DFT results

With DFT-LDA, we obtain for the Li_Ni defect in hexagonal AlAuNiZr (space group P-6m2, hexagonal) (1 in 8) (remark: doubtful: it includes the strain energy of another functional's geometry) a substitutional energy of 0.9 eV.
With GGA-PBEsol, we obtain for the Mg_Mn defect (site 1 of 2) in rhombohedral Mn₂InBiO₆ (space group R3, rhombohedral) (1 in 8) a substitutional energy of -2.5 eV.
Calculations on Pb substituting for Si in Ni3Si (space group Pm-3m) (1 in 8) with r2SCAN+SOC yield a substitutional energy of 3.1 eV.
Calculations on the Ni_Fe defect in tetragonal FeTa₄P (space group P4/mcc, tetragonal) (1 in 4) with PET-OMat-S (machine-learned potential) yield a substitutional energy of -0.3 eV.